Crystal	Space group	System	Functional	Remark	Result
amorphous phase of Ni48Al12C40	-	prepared by the melt-quenching technique	DFT-PBEsol	some light atoms bonded to each other; not fully relaxed; a learned potential made the glass	typical nearest-neighbour Al–Al separation 3.04 angstrom; typical nearest-neighbor distance dNN from Al sites to C atoms 2.15 angstrom; typical nearest-neighbor distance dNN from Al sites to Ni atoms 2.39 angstrom; typical nearest-neighbour C–C separation 1.38 angstrom; typical nearest-neighbor distance dNN from C sites to Ni atoms 1.90 angstrom; typical nearest-neighbour Ni–Ni separation 2.43 angstrom
cubic gallium(III) arsenide	-	Ti_i defect, charge state +1, 3 unpaired electrons, free-carrier scattering neglected, defect concentration 1 × 10²⁰ cm⁻³	HSE06 (partly with r2SCAN force constants) + T-matrix and Boltzmann transport	the same calculation in r2SCAN missed its lab check on dopants that give free carriers; the defect's scattering is probably a little low; leaves out scattering by the defect's spin or reorientation	lattice thermal conductivity κL at 200 K 44.2 W/mK; lattice thermal conductivity κL at 400 K 23.9 W/mK; lattice thermal conductivity κL at 600 K 16.4 W/mK
Si on Hf's site near the interface of monoclinic HfO2(001) on amorphous SiO2	-	site bonded to 7 O atoms, 1.3 Å on the monoclinic HfO2 side of interface 1	DFT-HSE06	one site in one model	spin-only total magnetic moment of the supercell, charge state -2 0.00 Bohr magnetons; shortest interatomic distance from the Si atom to a bonded neighbour, O, charge state -2 1.671 angstrom; q_IAO(Si), charge state -2 0.83 e
ferroelectric orthorhombic hafnia	-	nearest-neighbor Al_Hf–Ta_Hf pair, charge +1, spin 1/2, about C1 symmetry, nucleus: Ta with 7 O at 1.93 to 2.26 Å, part of the defect, 4.19 Å from the atom with the most spin	DFT-HSE06	transition-metal guests' couplings missed their lab check; the PAW potential made test molecules' isotropic parts too large; the electron may be partly the host's own; the isotropic part lacks core polarization; in a test radical the isotropic part was over 25% off the all-electron value	¹⁸¹Ta isotropic hyperfine constant a -0.11 MHz
H-terminated Ge(111) with one H per top-layer Ge atom	-	etch step (*Ge)3GeI + I2(g) → (*Ge)2GeI2 + *GeI (I2 breaking the Ge-Ge back bond), lateral cell area of 1.25 nm²	RPBE//r2SCAN+rVV10	r2SCAN+rVV10 missed its lab check on barriers; a ligand bridges two atoms, which the equation doesn't show; a lower path may exist; other bonds change too	reverse activation energy 0.42 eV
amorphous multicomponent oxide with In, Ga and Zn cations in a mole ratio of 2:2:1	-	O atom (of a hydroxyl; neighbours Ga at 2.08 Å (which has 5 O), In at 2.23 Å (6 O), In at 2.33 Å (5 O); H at 0.973 Å; 0.97 Å from the defect) at interstitial H (charge +1; as a hydroxyl; nearest metals Ga at 2.5 Å, In at 2.7 Å, Ga at 2.8 Å, Zn at 2.8 Å and In at 2.9 Å), 1 eV broadening, energies calibrated against the measured ZnO peak	LAK with a full core hole on r2SCAN geometries	such values missed their lab check; a learned potential made the glass	O K-edge absorption onset at a cross section of 0.25 Mb 533.96 eV; centre of gravity of the oxygen K-edge X-ray absorption spectrum over 528–548 eV 539.18 eV; O K-edge XANES peak energy (peak 1 of 3) 536.2 eV; O K-edge absorption peak energy (2nd of 3 peaks) 539.0 eV; O K-edge absorption peak energy (3rd of 3 peaks) 540.7 eV
(0001)-oriented β-Si3N4 with 6.0 NH2 and 6.0 NH surface species per nm²	-	band of the rock of CH3 bonded to Si (the lower in wavenumber of 2 such; one mode per cell) at the reacting site after the step N-H* + SiMe3(NMe2) → N-SiMe2(NMe2)* + CH4, lateral cell size 1.5 nm²	rev-vdW-DF2	not checked against measurements; the product may have lower forms	surface-normal component of the infrared intensity per cell 0.0 km/mol
monoclinic ZrO2	P21/c	Mg on Zr's site next to a vacancy of O, charge +1, spin 1/2, on the O site with 3 Zr at a mean 2.09 Å, about C1 symmetry, nucleus: Zr with 7 O at 2.03 to 2.27 Å, 2.21 Å from the atom with the most spin	DFT-HSE06	this charge is never the stable one; the isotropic part is numerically unsure by about 3 MHz; the isotropic part lacks core polarization	isotropic ⁹¹Zr HFCC 9.25 MHz
(Mg, Zr) co-doped layered hexagonal AlN with 8.33% Mg and 8.33% Zr on the cation sites, layers held flat	-	in-plane lattice fixed to that of wurtzite (0001) at -3% biaxial strain, one Al40Mg4Zr4N48 special quasirandom structure	DFT-r2SCAN	the same calculation in HSE06 missed its lab check	computed E_gap (counting any defect levels) 2.3 eV
SiO2 on biaxially strained Si0.75Ge0.25(110) (in-plane lattice constant of Si)	-	Si dangling bond (backed by three Si, a centre of the Pb family) with added NH2 near the interface, 0.8 Å from interface 2 on the Si0.75Ge0.25 side	DFT-HSE06	one site in one model; the site was built around H, so may be tight; a lower structure may be missing; its depth differs with its charge; not checked against measurements	passivation reaction energy (exothermic negative), exchanging atoms with N2 and H2 gas molecules, Fermi level at mid-gap of Si0.75Ge0.25 -1.76 eV; passivation energy ΔE_pass with NH3 as precursor and 1/2 H2 as by-product (negative = exothermic), EF at midgap of Si0.75Ge0.25 -0.64 eV
β-Ga2O3	C2/m	C on O's site next to Sn on Ga's site, charge 0, spin 1/2, on the Ga site with 6 O at a mean 2.00 Å and the O site with 3 Ga at a mean 1.87 Å, about Cs symmetry, nucleus: Ga with 3 O at 1.86 to 1.89 Å and 1 C at 1.87 Å, 1.87 Å from the atom with the most spin, mean of 2 alike	r2SCAN on HSE06 geometries	this charge is never the stable one; the isotropic part lacks core polarization; in a test radical the isotropic part was over 25% off the all-electron value	isotropic hf interaction constant a of ⁶⁹Ga -183 MHz; ⁶⁹Ga anisotropic hyperfine parameter b (A∥ = a + 2b) 6.05 MHz
a-Al2O3 (7.2 OH/nm²)	-	band of the bend of OH bonded to Al (mixed with the Al-O stretch of O bonded to two Al and Hf; one mode per cell) at the reacting site after the step O-H* + HfCl4 → O-HfCl3* + HCl, lateral cell size 1.1 nm²	r2SCAN+rVV10	such values missed their lab check in r2SCAN+rVV10; one small patch, and a learned potential made the glass; other bonds also changed, which the equation doesn't show; the product may have lower forms	harmonic frequency 721 cm⁻¹
amorphous In-Ga-Zn oxide (In:Ga:Zn = 4:1:1)	-	O atom (bonded to 1 In and 2 Ga; 2.21 Å from the defect) at interstitial H (charge +1; as a hydroxyl; nearest metals Zn at 2.4 Å, Zn at 2.5 Å, In at 2.6 Å, Ga at 2.6 Å and Ga at 2.8 Å)	DFT-r2SCAN	not checked against measurements; a learned potential made the glass; without the cell's charged background, about 0.2 eV higher per unit of positive charge; with the core hole its sign may differ	initial-state O 1s core-level binding energy shift relative to the O average in the defect-free film 0.41 eV; change in the atom's initial-state O 1s binding energy on introducing the defect 0.16 eV
the gas-phase abstraction Ir(EtCp)(CO)2 + CH3 → Ir(cyclo[C(CH2CH2)CHCHCHCH])(CO)2 + CH4	-	-	ωB97X-D3(BJ)	-	entropy of reaction at 298 K and 1 bar -1.0 J/(mol K); change in zero-point energy on reaction 0.0 kJ/mol
an extra Zn atom in amorphous Si2N2O	-	charge 0, mean over cells' lowest sites	PBEsol on r2SCAN geometries	not checked against measurements; a learned potential made the glass; the guest binds to a flaw of the glass in some cells; the glass settled further in some cells	E_sol (ref. bulk Zn) 0.89 eV; E_sol (ref. free Zn atom) -0.70 eV
amorphous In-Ga-Zn oxide (In:Ga:Zn = 3:2:1)	-	O atom (neighbours In at 2.13 Å (which has 5 O), In at 2.16 Å (6 O), In at 2.21 Å (6 O), In at 2.35 Å (5 O)), defect-free, quenched sample 4, 1 eV broadening, energy scale calibrated to ZnO's measured peak	r2SCAN with half a core hole	not checked against measurements; a learned potential made the glass	cross section at the 1st of 4 maxima in the O K-edge NEXAFS spectrum 1.27 Mb; X-ray absorption cross-section σ at the 2nd of 4 O K-edge peaks 0.82 Mb; absolute height of the 3rd of 4 oxygen K-edge absorption peaks 0.84 Mb; σ_peak (O K-edge, peak 4 of 4) 0.79 Mb
wet-etch reaction in which aqueous HF2⁻ breaks the Si-Si bond of silicon modeled as a SiH2(SiH3)-SiH3 cluster	-	explicit solvation by 6 further H2O, 1 mol dm⁻³ etchant, by an associative mechanism	PBE0-D3(BJ)/SMD//B3LYP-D4	this method missed its lab check; the change with temperature is unreliable; rough, as its top isn't a saddle	log10(k_Eyring/s⁻¹) per bond at 80 °C with 1 mol/L etchant -5.9
wurtzite aluminum nitride	P63mc, no. 186	nearest-neighbor B_Al–Sc_Al pair, charge +1, spin 1/2, about Cs symmetry, nucleus: Al with 4 N at 1.86 to 1.89 Å, 1.89 Å from the atom with the most spin, mean of 2 alike	DFT-HSE06	the isotropic part lacks core polarization	principal ²⁷Al hyperfine coupling of smallest magnitude -24.1 MHz; principal ²⁷Al hyperfine coupling of second-largest magnitude -27.7 MHz; principal ²⁷Al hyperfine coupling of largest magnitude -28.6 MHz
gaseous BF(OH)2	-	name: fluorodihydroxyborane	binary-encounter-Bethe (BEB) theory on Hartree-Fock orbitals with an ωB97M-V threshold	this method missed its lab check	peak value of the total electron ionisation cross-section Q_ion 5.66 Å²
rutile titania	-	Ir_Ti defect, charge +2, spin 3/2, about D2h symmetry, nucleus: O with 1 Ir at 1.94 Å and 2 Ti at 2.01 to 2.02 Å, 1.94 Å from the atom with the most spin, mean of 2 alike	DD-PBE0 on HSE06 geometries	-	¹⁷O isotropic hyperfine coupling constant -0.85 MHz; A_dip(¹⁷O) (A∥ = A_iso + 2A_dip) -3.23 MHz; eQV_zz/h at the ¹⁷O nucleus -5.49 MHz; local spin population from Voronoi analysis 0.104 electrons
Ga-Zn-O in the amorphous phase (Ga:Zn at. ratio 2:1)	-	Ga atom (bonded to 4 O at 1.82 to 1.85 Å), quenched, defect-free, sample ID 8	DFT-r2SCAN	such values missed their lab check; a learned potential made the glass	nuclear quadrupole coupling constant C_Q of ⁷¹Ga -7.6 MHz; asymmetry ηQ of the quadrupole coupling tensor 0.29
Co replacing Al at the coincidence interface of NiAl(110) with O-terminated α-quartz SiO2(0001)	-	one impurity atom per 1.74 nm², near-coincidence match of 15:8 surface cells, in-plane rotation 30°, misfit accommodated by straining SiO2 2.9% and 0.8%	RPBE	not checked against measurements; an idealized interface, with no sites tried inside the SiO2; the partner has distorted	ΔE_seg for the lowest-energy segregation site, bulk NiAl substitutional reference (negative = attractive) -0.22 eV
gaseous SbMe2(NCO)	-	name: (isocyanato)dimethylantimony	binary-encounter-Bethe (BEB) theory on G0W0 levels//ωB97X-D3(BJ)	not checked against measurements	70 eV total electron ionisation (EI) cross-section 15.5 Å²; 100 eV total electron ionisation (EI) cross-section 15.0 Å²; 200 eV total electron ionisation (EI) cross-section 11.9 Å²; 500 eV total electron ionisation (EI) cross-section 6.97 Å²; 1000 eV total electron ionisation (EI) cross-section 4.22 Å²
α-quartz SiO2	P3221	Re on Si's site, charge 0, spin 1/2, about C2 symmetry, nucleus: O with 2 Si at 1.61 Å, 3.89 Å from the atom with the most spin, mean of 2 alike	r2SCAN on HSE06 geometries	in a test radical the isotropic part was over 25% off the all-electron value	¹⁷O isotropic hyperfine coupling constant -0.54 MHz; A_dip(¹⁷O) (A∥ = A_iso + 2A_dip) -0.31 MHz
the reaction Al(iPr-amd)(CH3)* → Al(iPr-amd)* + CH3* on Co(0001)	-	iPr-amd: N,N'-diisopropylacetamidinate	RPBE//rev-vdW-DF2	this method puts whole depositions too far uphill	reaction energy at infinite separation of the adsorbed species -0.73 eV
wurtzite gallium(III) nitride	P63mc, no. 186	nearest-neighbor Sc_Ga–V_N pair, charge +2, spin 1/2, about Cs symmetry, nucleus: Ga with 4 N at 1.93 to 2.04 Å, 5.13 Å from the atom with the most spin	DD-PBE0 on HSE06 geometries	-	e²qQ/h for ⁶⁹Ga 24.4 MHz; local spin population from Voronoi analysis 0.004 electrons
CaF2 surface with (111) orientation	-	ligand transfer F* + SiCl2(CH3)2 → Cl* + SiFCl(CH3)2, which hands Cl to a top Ca atom (originally bonded to 7 F), lateral cell area of 1.52 nm²	ωB97M-V//r2SCAN+rVV10	r2SCAN+rVV10 missed its lab check on barriers; a lower path may exist	reaction barrier with respect to the adsorbed reactant 0.52 eV; apparent activation barrier relative to the separated reactants 0.05 eV; reverse reaction barrier with the products still adsorbed 1.25 eV; overall barrier including desorption (largest rise from any state to a later one) 0.54 eV
V_Mo at C11b MoSi2(112) surfaces terminated by Si	-	surface atoms displaced to the lowest-energy structure found in the as-cut cell	RPBE	not checked against measurements; its lowest form is Si vacancy plus Mo vacancy plus Si adatom; a lower form of the defect may exist; may depend on the cell's size; this form of the face wouldn't be stable in equilibrium; may not be converged with the cell's size	E_form^eff (T = 300 °C, vs. bulk crystal at exact stoichiometry) 1.23 eV
Rh_3 on Mo(110)-(2×1)-O (0.5 ML, threefold hollow sites)	-	lowest-energy structure found, surface reactions included	r2SCAN+rVV10	this method missed its lab check; may include a change of the surface itself; it reacts with the surface, and a lower structure may well be missing	energy per atom to break the cluster up completely into isolated adatoms on the surface 0.40 eV
Co at the coincidence interface of Rh(111) with N-terminated WC-type TaN(0001)	-	one solute atom per 1.00 nm², matched at 16:13 surface cells, rotated by 13.9°, TaN strained by 1.5% and 1.5%	DFT-PBEsol	the same calculation in r2SCAN missed its lab check; an idealized interface, with no sites tried inside the TaN; the fracture surfaces are metastable	effect of solute on work of separation, per solute atom, Rice-Wang (positive = cohesion-enhancing, negative = embrittling), TaN-side fracture surface carrying the solute 0.14 eV
the reaction Rh(cyclo[C(CHCH3)CHCHCHCH])(cod)* → Rh(cod)* + cyclo[C(CHCH3)CHCHCHCH]* on Rh(211)	-	cod: 1,5-cyclooctadiene	r2SCAN+rVV10//rev-vdW-DF2	the same calculation in rev-vdW-DF2 missed its lab check; a bond is so stretched that an adsorbate may be little more than its pieces; an adsorbate's ring lies on the surface, and has nearly left its metal; the slab's lower magnetic state isn't used	ETS − EIS, with the adsorbed reactant as initial state 0.28 eV
clean ZrN(100) surface	-	ordered monolayer of the amine C6H7N (R-NH2 → RNH2*, R = phenyl), coverage 3.18 molecules nm⁻², 1 per surface cell	rev-vdW-DF2	this kind of calculation missed its lab check; such tilts were far too large	chain tilt angle from the surface normal 56 deg